Simulation summary

TaIr$_2$Cu in P4/mmm by SCAN => mean density of states in a window of roughly ±0.2 eV centred on E$_F$ 0.209 states/eV per atom, average Fermi velocity 5.266 10⁵ m/s
Nb$_2$WB$_6$ in R$\bar{3}$m by rev-vdW-DF2 => mean density of states in a window of roughly ±0.2 eV centred on E$_F$ 0.409 states/eV per atom
Ba$_2$AuCu in R3m, -2.4% uniaxial strain along [1-100] by HSEsol => mean density of states in a window of roughly ±0.2 eV centred on E$_F$ 0.525 states/eV per atom, average Fermi velocity 3.647 10⁵ m/s, E$_{strain}$ 2.622 meV atom⁻¹, uniaxial tensile stress (negative in compression) -0.868 GPa
Sr$_2$RuGa in R3m, +1.5% biaxial strain in the (0001) plane, other dimensions held by WC+SOC => mean density of states in a window of roughly ±0.2 eV centred on E$_F$ 0.834 states/eV per atom, average Fermi velocity 3.498 10⁵ m/s
L12 PtCu$_3$ by DFT-PBEsol => mean density of states in a window of roughly ±0.2 eV centred on E$_F$ 0.488 states/eV per atom, average Fermi velocity 5.543 10⁵ m/s, Voigt–Reuss–Hill shear modulus 64.71 GPa, VRH Young's modulus 175.1 GPa, elastic stiffness coefficient c$_{11}$ 245.4 GPa, elastic stiffness coefficient c$_{12}$ 175.3 GPa
PdV in Pm-3m by HSEsol => mean density of states in a window of roughly ±0.2 eV centred on E$_F$ 0.706 states/eV per atom, max. atomic spin moment m$_s$ 2.403 μB
Ba$_5$Mg in P$\bar{6}$2m by HISS+SOC => mean density of states in a window of roughly ±0.2 eV centred on E$_F$ 0.985 states/eV per atom
Hf$_2$TiSe$_4$Te$_2$ in P3m1, +6.75% shear strain between [11-20] and [0001] by SG4 => mean density of states in a window of roughly ±0.2 eV centred on E$_F$ 0.260 states/eV per atom
TaGe in I4$_1$/amd by DFT-r2SCAN => mean density of states in a window of roughly ±0.2 eV centred on E$_F$ 0.698 states/eV per atom, average Fermi velocity 4.974 10⁵ m/s, intraband plasma frequency ω$_p$ (isotropic average) 6.154 eV, bare in-plane plasma frequency ω$_p$,ab 6.239 eV, intraband plasma frequency ω$_p$ (E ∥ c) 5.981 eV, product of resistivity and electron mean free path, averaged over directions 8.232 10⁻¹⁶ Ω m²
Hf$_3$S$_4$Te$_2$ in C2/m, +2% biaxial strain in the (100) plane by mBEEF => mean density of states in a window of roughly ±0.2 eV centred on E$_F$ 0.076 states/eV per atom
AgSb in Fm$\bar{3}$m by SCAN+rVV10 => mean density of states in a window of roughly ±0.2 eV centred on E$_F$ 0.474 states/eV per atom, average Fermi velocity 12.04 10⁵ m/s
TiIn in P2$_1$/m by MS2 => mean density of states in a window of roughly ±0.2 eV centred on E$_F$ 1.005 states/eV per atom